Computed values

Q: What does r2SCAN+rVV10 give for the ligand transfer F* + TiCl4 → Cl* + TiFCl3, which hands Cl to a top Ga atom (originally bonded to 5 F) on amorphous GaF3 (1.39 nm² cell) (remark: one site of one small amorphous model)?
A: The zero-point energy correction to the reaction energy, from separated reactants to separated products is 0.00 eV.

Q: What does harmonic transition-state theory on r2SCAN+rVV10//rev-vdW-DF2 give for cleavage of nitrogen from surface-bound CH₃N, with CH₃ and N both staying adsorbed, on NiAl(100) terminated by aluminum (remark: the same calculation in rev-vdW-DF2 missed its lab check on barriers)?
A: The log10 of the rate constant of the forward reaction in s⁻¹ at 200 °C is -2.6, the log10 of the rate constant of the forward reaction in s⁻¹ at 300 °C is 0.3, the log10 of the rate constant of the forward reaction in s⁻¹ at 400 °C is 2.4 and the log₁₀(k_−1/s⁻¹), reverse step, per site with θ = 1 for each reacting adsorbate, T = 300 °C is -11.4.

Task: estimate the HSE06 hybrid DFT result for a pair made of Ga-site Hf and a vacant Ga site (HfGa–VGa) in beta-Ga₂O₃ (energetically preferred configuration in each charge state) (remark: not checked against measurements).
Answer: trace of the relaxation volume tensor for q = -2, EF at the VBM 9.3 Å^3, relaxation volume in charge state -2 with the Fermi level at the conduction band minimum -5.5 Å^3, slope of defect formation energy vs. (001) biaxial tensile strain, charge state -2, Fermi level at VBM -57 meV/% and formation energy change per unit tensile strain under [100] uniaxial stress, q = -2, EF at the valence band maximum -87 meV/%

Q: What does DD-RSH-CAM give for In-site Ta (TaIn) in ordered In₀.₅Al₀.₅P (P4̄m2) (remark: spin-orbit coupling matters here, and is left out; less sure for a partly filled d or f shell)?
A: The (2+/+) level relative to the valence band maximum is 0.48 eV, the (2+/+) level's depth below the conduction band minimum is 1.90 eV, the (+/0) level relative to the valence band maximum is 1.21 eV and the (+/0) level's depth below the conduction band minimum is 1.16 eV.

Task: estimate the LC-ωPBE-D3(BJ)/SMD//B3LYP-D4 result for the aqueous cleavage of the Ge-Ge bond of GeH2(GeH3)-GeH3 (a cluster model of germanium) by F⁻ (2 further explicit waters, etchant at 1 mol/L, an alternative to the lowest path found, direct path with no adduct) (remark: this method missed its lab check; rough, as a constrained structure stands in for a saddle; ωB97M-V's barriers for Ge and SiGe are far above those from measured etch rates).
Answer: Gibbs energy of activation at 25 °C taken as the largest increase from the reactants or any preceding minimum 157.5 kJ mol⁻¹

Task: estimate the r2SCAN+rVV10 result for the reaction N(surface) + 1/2 O2(g) → O(surface) + 1/2 N2(g) on initially bare NbN(100), after replacing 2.6 N per nm² by O (0.78 nm² cell) (remark: not checked against measurements; a rebuilt layer, which a real surface needn't reach).
Answer: mean energy of reaction for building up this coverage from zero -1.84 eV

Q: What does r2SCAN+rVV10 give for the ligand transfer F* + SiCl2(CH3)2 → Cl* + SiFCl(CH3)2, which hands Cl to a top Si atom (originally bonded to 3 N and 1 F) on (0001) face of beta-Si₃N₄ bearing 6.0 fluorine atoms and 6.0 NH per square nanometer (1.50 nm² surface cell)?
A: The Bader charge of the reacting F at the TS is -0.92 e and the Bader charge of the reacting Cl at the TS is -0.73 e.

Task: estimate the r2SCAN+rVV10 result for the band of the antisymmetric Mo-F stretch of F bonded to Mo (one mode per cell) at the reacting site before the step O-MoF5* + H2O → O-MoF4(OH)* + HF (earlier: MoF6 binds at O-H and loses F as HF) on HfO₂(1̄11) (monoclinic, hydroxylated, terminal OH 2.3/nm², bridging OH 2.3/nm²) (cell area 1.3 nm²) (remark: not checked against measurements; other bonds also changed, which the equation doesn't show).
Answer: IR intensity per cell from the dynamic dipole normal to the surface 0.1 km/mol

Q: What does rev-vdW-DF2 give for Rh(CH₂CHCH₂)(CO)₂* → Rh(CH₂CHCH)(CO)₂* + H* on the Si-terminated MnP-type RhSi(011) surface (b < a < c setting) with 12.6 Si nm⁻² preadsorbed (surface cell area 1.58 nm²) (remark: this method missed its lab check on clean surfaces' barriers; the surface itself rearranges; the search may have missed a lower arrangement of the layer; it binds differently on the clean surface)?
A: The coverage-induced shift of the transition-state energy from its clean-surface value, both relative to the gas phase is 0.75 eV.

Q: What does r2SCAN+rVV10 give for the etch step *Mo + *NH2 + HF(g) → *Mo-F + NH3(g) (HF turning NH2 into NH3; once the site has reacted with 2 HF) on unmodified β-Mo₂N(001) surface (1.44 nm² surface cell) (remark: r2SCAN+rVV10's magnetism here may be an artefact; the surface is metastable, as it has a lower form)?
A: The Mo-F separation at the saddle point (bond formed in the reaction) is 2.27 Å, the N-H separation at the saddle point (bond formed in the reaction) is 1.54 Å, the F-H separation at the saddle point (bond broken in the reaction) is 1.04 Å, the N-Mo distance at the transition state, a bond that the reaction breaks, shorter of two is 2.23 Å, the r‡(N-Mo), longer of two cleaved bonds is 2.34 Å and the lower bound on the barrier's imaginary frequency along the reaction coordinate at the transition state is 179 cm^-1.

Task: estimate the HSE06 hybrid DFT result for interstitial H atom in the vicinity of the a-La₂O₃/a-SiO₂ interface (2.4 Å deep in the amorphous SiO₂ measured from interface #1, number of bonds: 1 to O for charge +1 e, 1 to Si for charge -1 e) (remark: one site in one model).
Answer: spin-only total magnetic moment of the supercell, charge state +1 0.00 μ_B, d(H–O), shortest bond of the H atom, q = +1 0.970 Å and q_IAO(H), charge state +1 0.46 e

Q: What does r2SCAN+rVV10 with PBEsol's Born charges and ε∞ give for rutile TiO2 with 1 Zn for Ti and 1 interstitial Zn in 16 formula units (lowest arrangement found, stress-free, space group Cm, the ideal rutile cell's axes a ≤ b, single domain at 0 K and fixed strain) (remark: this method missed its lab check; the rutile cell can't hold a distortion that may lower it; undoped rutile TiO2 comes out much too soft)?
A: The lowest principal static dielectric constant is 73.8, the intermediate principal static relative permittivity is 125 and the highest principal value of the static permittivity tensor is 144.

Q: What does r2SCAN meta-GGA give for Ir diffusing by the vacancy mechanism in TiSi (Pnma) (Si-site substitution plus Si vacancy, b < c < a cell convention)?
A: The Bader atomic charge of iridium in the transition-state configuration is -1.92 e, the Ir magnetic moment at the saddle point is 0.02 μ_B, the defect relaxation volume in the saddle-point configuration is 1.0 Å^3, the shortest Ir–Si separation in the transition-state geometry is 2.37 Å and the shortest Ir–Ti separation in the transition-state geometry is 2.55 Å.

Q: What does ωB97X-D3(BJ) give for the gas-phase conversion of the N,N'-dimethylacetamidinate complex Rh(Me-amd)(CO) to RhH(Me-amd)(GeH₃)(CO) by oxidative addition of GeH₄ (Me-amd: N,N'-dimethylacetamidinate)?
A: The change in entropy from reactants to products at 298 K and 1 bar is -151.5 J/(mol K) and the zero-point vibrational energy contribution to the heat of reaction is 7.3 kJ mol⁻¹.

Q: What does ωB97M-V//ωB97X-D3(BJ) give for the gas-phase ion-pair formation e⁻ + P(OH)(OiPr)2 → P(OiPr)2⁺ + OH⁻ + e⁻ (remark: not checked against measurements)?
A: The thermodynamic threshold (T = 0 K) is 8.71 eV.

Task: estimate the DFT (PBEsol) result for interstitial F at the ⟨100⟩ edge dislocation in Ta (Im-3m) (Burgers vector ⟨100⟩, line along ⟨011⟩, glide plane (011), one defect per 9.3 Å of line).
Answer: shortest interatomic distance to F at the core 2.14 Å, Löwdin Q(F), core site -0.32 e, core-centre distance of the minimum-energy site 2.2 Å and percentage excess in Voronoi volume at its preferred site in the pristine core 9.8 %